Computed values

r2SCAN+U+rVV10 predicts that orthorhombic Cs₃CoCl₅ (cesium cobalt chloride) (#62) has a D_calc of 3.49 g/cm³ and an energy relative to the most stable decomposition products of 0 meV/atom.
DFT-r2SCAN gives La2Ni3Sb4 (P-4m2) a D_calc of 7.72 g/cm³, an energy relative to the most stable decomposition products of 36 meV/atom, an E_coh per atom of 4.31 eV atom⁻¹ and a N(EF) of 0.44 per eV per atom.
DFT-r2SCAN predicts that Mn12Fe17 (I-43m) has a D_calc of 7.44 g/cm³, an energy relative to the most stable decomposition products of 180 meV/atom, an E_coh per atom of 3.89 eV atom⁻¹ and a N(EF) of 0.75 per eV per atom.
DFT-r2SCAN gives SiTe (Cmc21) a D_calc of 4.30 g/cm³, an energy relative to the most stable decomposition products of 75 meV/atom and an E_coh per atom of 3.50 eV atom⁻¹.